- 4H-carborundum, H-O pair (H_i–O_C), polytype: 4H, site: C (k), charge: 0, electron spin: 1/2, defect point group: ~C1: DFT-HSE06 (remark: this charge is never the stable one) net spin on all the C atoms 0.19 electrons, net spin on all the H atoms 0.09 electrons, net spin on all the O atoms 0.06 electrons, net spin on all the Si atoms 0.66 electrons